Computed values

Compound	Symmetry	Functional	Result
rhombohedral CsInO₂	R-3m	DFT (r2SCAN)	total (electronic + ionic) dielectric constant 13
LiScSe2	R-3m	PET-OMAD-S (machine-learned potential)	arithmetic mean of the Voigt and Reuss shear moduli 29.72 GPa; aggregate Young's modulus Y (VRH) 73.53 GPa; C11 105.5 GPa; C12 28.15 GPa; C13 23.35 GPa; C33 68.78 GPa